First-principles data

YNiIrGe2 (I-4m2)
functional: DFT (r2SCAN)
Ir–Ge nearest-neighbor distance: 2.42 Å
Ni–Ge nearest-neighbor distance: 2.42 Å
Y–Ge nearest-neighbor distance: 3.13 Å

LaZrNi8B2 (P6/mmm)
functional: DFT (r2SCAN)
Ni–B nearest-neighbor distance: 2.00 Å
Ni–Ni nearest-neighbor distance: 2.46 Å
La–Ni nearest-neighbor distance: 2.84 Å
Zr–Ni nearest-neighbor distance: 2.84 Å

TaRu3 (P6_3/mmc)
functional: DFT (r2SCAN)
Ru–Ru nearest-neighbor distance: 2.70 Å
Ta–Ru nearest-neighbor distance: 2.70 Å

CsDy(SO4)2 (P-3)
functional: DFT (r2SCAN)
S–O nearest-neighbor distance: 1.45 Å
Dy–O nearest-neighbor distance: 2.23 Å
Cs–O nearest-neighbor distance: 3.25 Å